Computed values

- hydroxylated α-Al2O3(0001) with 15.3 bridging OH/nm², reaction OH* + EtSH → SEt* + H2O (surface group's replacement), 1.37 nm² simulation cell: RPBE//r2SCAN+rVV10 (remark: not checked against measurements; a lower path may exist; the path ends above the lowest product, and the step's own rise may be far lower; the product isn't quite the equation's) overall reaction barrier, maximum energy rise from any state to a subsequent state, including product desorption 2.79 eV
- inward diffusion of Cl at the Ni/Si-terminated NiSi(111) surface, axes b < a < c, 1.3 Cl atoms/nm², from its most stable site on the surface to that 2.15 to 4.3 Å deep: rev-vdW-DF2 (remark: not checked against measurements; a whole plane shifted sideways, so it may depend on the slab's size; the saddle leads to a state with a displaced host atom) overall activation energy (no ZPE) 6.88 eV
- hydroxylated hexagonal La2O3(0001) (10.0 OH nm⁻²), reaction O-La(iPrCp)2* + H2O → O-La(iPrCp)(OH)* + iPrCpH (co-reactant's ligand exchange; following O-H* + La(iPrCp)3 → O-La(iPrCp)2* + iPrCpH; the grafted La is bonded to one O and two OH of the surface), 1.20 nm² simulation cell: HSE06-D3(BJ)//r2SCAN+rVV10 (remark: r2SCAN+rVV10 missed its lab check on barriers; the barrier may be largely the molecule's release from another site; the path ends above the lowest product, and the step's own rise may be far lower) overall reaction barrier, maximum energy rise from any state to a subsequent state, including product desorption 1.93 eV
- outward diffusion of N at the Al/Ni-terminated NiAl(110) surface, the most weakly bound atom of an adsorbed layer of 5.7 N atoms/nm² (4 per cell), with the others left on the surface, from its most stable site 2.15 to 4.3 Å deep to that up to 2.15 Å deep: rev-vdW-DF2 (remark: not checked against measurements) overall activation energy (no ZPE) 0.09 eV, ΔZPE‡ -0.02 eV, pre-exponential factor at 300 °C 7.7e+12 s⁻¹
- NiCl2(10-14), ligand transfer Cl* + SiI(CH3)3 → I* + SiCl(CH3)3, which hands I to a top Ni atom (originally bonded to 5 Cl), 1.44 nm² cell: r2SCAN+rVV10 (remark: this method missed its lab check on barriers; includes a rearrangement after desorption) overall activation energy with desorption included, taken as the largest climb from any state to a later one 1.07 eV
- α-cristobalite SiO2(101) with 4.9 single silanols per nm², reaction O-Ru(C5H5)* + N2H4 → O-Ru(NHNH2)* + CpH (co-reactant's ligand exchange; following O-H* + RuCp2 → O-Ru(C5H5)* + CpH; the grafted Ru is bonded to one O and one OH of the surface), 1.63 nm² cell: r2SCAN+rVV10 (remark: this method missed its lab check on barriers; a spin crossing wasn't calculated; the path ends above the lowest product, and the step's own rise may be far lower) overall reaction barrier, maximum energy rise from any state to a subsequent state, including product desorption 4.01 eV
- (110)-oriented rutile TiO2 with a bare surface, etch step *OH + *OH → *O + H2O(g) (H2O forming from OH and a neighbouring OH; once the site has reacted with 2 HCl), in-plane supercell area: 1.15 nm2: r2SCAN+rVV10 (remark: not checked against measurements; a better way to the gas may need less; sensitive to the slab's thickness; the initial surface may have a lower form) overall activation energy with desorption included, taken as the largest climb from any state to a later one 2.28 eV
- OH-terminated amorphous Ta2O5 (4.7 OH/nm²), reaction O-Hf(C5H5)(NMe2)2* + H2O → O-Hf(C5H5)(NMe2)(OH)* + HNMe2 (co-reactant's ligand exchange; following O-H* + HfCp(NMe2)3 → O-Hf(C5H5)(NMe2)2* + HNMe2; the grafted Hf is bonded to one O of the surface), 1.27 nm² simulation cell: HSE06-D3(BJ)//r2SCAN+rVV10 (remark: r2SCAN+rVV10 missed its lab check on barriers; a higher saddle may lie on the way; a lower path may exist; one patch of a glass that a learned potential made; other bonds change too; the barrier may be largely the molecule's release from another site; the path ends above the lowest product, and the step's own rise may be far lower; the starting surface has a lower form) overall reaction barrier, maximum energy rise from any state to a subsequent state, including product desorption 1.24 eV
- five-coordinate site of α-AlF3(01-12), ligand transfer F* + BCl3 → Cl* + BFCl2, which hands Cl to a top Al atom (originally bonded to 5 F; already with 1 Cl in place of as many F), in-plane supercell area: 1.92 nm2: ωB97M-V//r2SCAN+rVV10 (remark: r2SCAN+rVV10 missed its lab check on barriers; a higher saddle may lie on the way; a more strongly bound state lies off this path; no saddle was found; other bonds change too; the ligand ends on another atom) overall activation energy with desorption included, taken as the largest climb from any state to a later one 0.55 eV
- CdF2(111), ligand transfer F* + BCl3 → Cl* + BFCl2, which hands Cl to a top Cd atom (originally bonded to 7 F), in-plane supercell area: 1.50 nm2: rev-vdW-DF2//r2SCAN+rVV10 (remark: r2SCAN+rVV10 missed its lab check on barriers; a barrierless path may exist; a more strongly bound state lies off this path; the saddle may be that of another motion) overall activation energy with desorption included, taken as the largest climb from any state to a later one 0.20 eV
- AlOF in amorphous form, ligand transfer F* + SiBr4 → Br* + SiFBr3, which hands Br to a top Al atom (originally bonded to 4 F and 2 O), in-plane supercell area: 1.39 nm2: ωB97M-V//r2SCAN+rVV10 (remark: r2SCAN+rVV10 missed its lab check on barriers; a lower path may exist; includes a rearrangement after desorption; one site of one small amorphous model; the barrier may be largely the molecule's release from another site; the starting site has a lower form) overall activation energy with desorption included, taken as the largest climb from any state to a later one 1.34 eV
- outward transport of sulfur atoms at the IrSi (011) facet terminated by silicon, axes b < a < c, 1.3 S atoms/nm², from its most stable site 2.15 to 4.3 Å deep to that up to 2.15 Å deep: BEEF-vdW on rescaled rev-vdW-DF2 geometries (remark: not checked against measurements; a whole plane shifted sideways, so it may depend on the slab's size) overall activation energy (no ZPE) 1.38 eV